Calculated properties

BiInO₄ (space group Cmmm)
functional: PBEsol
calculated band-gap energy: 0.00 eV

Eu₂Ge₆PdPt (space group Amm2)
functional: HSE06
electronic DOS in a window of about ±0.4 eV centered on the Fermi energy: 0.289 states/eV per atom
degree of spin polarisation around EF: 2.00 %
maximum site-projected spin moment: 6.957 μ_B

Ir₅Ni (space group P4/mmm), +1% biaxial strain in the (110) plane
functional: BEEF-vdW
electronic DOS in a window of about ±0.2 eV centered on the Fermi energy: 1.182 states/eV per atom
energy relative to the unstrained structure: 4.275 meV per atom
average in-plane normal stress (+ tensile, − compressive): 4.867 GPa

AlGeSbSe (space group P3m1)
functional: BEEF-vdW
formation energy: -0.32 eV/atom

BeTe (space group P4₂/mnm)
functional: r2SCAN
lowest optical phonon frequency at Γ (imaginary shown as negative): 24.37 cm-1
orientationally averaged electronic relative permittivity εr,∞: 6.526
polarization-averaged long-wavelength refractive index: 2.555
linear birefringence (e-ray index minus o-ray index): -0.050
measured: BeTe (F-43m): refractive index 2.65 (at 589 nm); BeTe (zinc blende, F-43m): electronic permittivity 7 (298 K, infrared reflection)

ordered Cd₀.₅Hg₀.₅Te (space group Pmc2₁)
functional: PET-OMat-S (machine-learned potential)
mean atomic volume: 36.7 A^3/atom

Na2TlPO4 (space group I-42m)
functional: HLE16
conduction-band effective mass: 0.87 m0

Ir₇Mn (space group Fm3̄m)
functional: r²SCAN+rVV10
remark: not the ground state
calculated band-gap energy: 0.00 eV